Computed values

- amorphous Al$_2$O$_3$ surface with an OH density of 7.2 nm⁻², reaction O-H* + AsH3 → O-AsH2* + H2 (with that O pulled off the surface in the product's settled form, so that the unit has no bond to the surface), 1.11 nm² surface unit cell: HSE06-D3(BJ)//r2SCAN+rVV10 (remark: r2SCAN+rVV10 missed its lab check on barriers; a lower path may exist; one patch of a glass that a learned potential made; the slab has a lower form) activation barrier (from the adsorbed state) 2.08 eV, transition-state energy (relative to the separated reactants) 1.60 eV